Computed values

We ran r2SCAN+rVV10 on Ca2BiS in R-3m and found that its energy of formation is -1.62 eV/atom.
We ran DFT-r2SCAN on MgIn₁₂Bi₃ in P4/mmm and found that its energy of formation is 0.02 eV/atom.
When C₈H₁₂CuN₆O₄ in P1̄ is calculated with r2SCAN+rVV10, the energy of formation is -0.14 eV/atom.
When NaFe₂(HPO₄)(PO₄) in P1̄ is calculated with r2SCAN+U, the energy of formation is -2.13 eV/atom.
When europium(II) borohydride in Pbcn is calculated with DFT-r2SCAN, the energy of formation is -0.40 eV/atom.
We ran DFT-r2SCAN on AgCu4(AsO4)3 in C2/c and found that its energy of formation is -1.04 eV/atom.
We ran r2SCAN+U on MgNiGeO4 in Imma and found that its energy of formation is -2.13 eV/atom.
We ran r2SCAN+rVV10 on Pb(HF)₂(AsF₆)₂ in P1̄ and found that its energy of formation is -2.25 eV/atom.
When C₂₃H₁₆ in P1̄ is calculated with r2SCAN+rVV10, the energy of formation is 0.02 eV/atom.
When Y₆Mg₅Zn in Cmmm is calculated with DFT-r2SCAN, the energy of formation is -0.14 eV/atom.
We ran r2SCAN+rVV10 on PdTeIBr in P1̄ and found that its energy of formation is -0.35 eV/atom.
When Y₃AgAl₃Sn₂ in P6̄2m is calculated with DFT-r2SCAN, the energy of formation is -0.59 eV/atom.
When Li₂Mg₃F₈ in Cmce is calculated with DFT-r2SCAN, the energy of formation is -3.58 eV/atom.
We ran DFT-r2SCAN on NbCuSi in Pnma and found that its energy of formation is -0.50 eV/atom.
When KPu₂Br₈ in P1̄ is calculated with r2SCAN+rVV10, the energy of formation is -1.77 eV/atom.
When LaTiIr₂Zn in I4̄m2 is calculated with DFT-r2SCAN, the energy of formation is -0.73 eV/atom.